Simulation summary

When Sc4C2SbAs in P-6m2 (under biaxial strain of +1% in the (11-20) plane, other dimensions fixed) is calculated with PBEsol, the calculated energy gap is 0.00 eV. When In5Ga3Se7S in P3m1 (under 1.5 GPa) is calculated with HSE06+D3, the calculated energy gap is 1.29 eV. We ran GLLB-SC on Pb2BiTaO6 in C2/m (biaxial ε_∥ = -2%, (100) plane) and found that its calculated energy gap is 3.64 eV. When Ba3SrZn3Cl14 in P31m is calculated with HSE12s, the calculated energy gap is 5.68 eV. When PtC2O4 in P21/c is calculated with WC, the calculated energy gap is 1.42 eV. When Zr2SbP in P63/mmc is calculated with LDA, the calculated energy gap is 0.00 eV. When cesium hydrosulfide in P21/m is calculated with HSE06, the calculated energy gap is 4.21 eV. When ScPdLiAl in F-43m (same cell size and shape as ScNiLiAl) is calculated with PBEsol, the calculated energy gap is 0.00 eV. When CoPd2Zn in P4mm is calculated with MVS, the calculated energy gap is 0.00 eV. We ran HSE06 on NiAg in Pmma and found that its calculated energy gap is 0.00 eV. We ran r2SCAN on Ag6SbNbS8 in P-4m2 and found that its calculated energy gap is 1.68 eV. When NiAgSn2 in P21/m (-4.5% uniaxial deformation along [010], cell otherwise fixed) is calculated with HSE12, the calculated energy gap is 0.00 eV.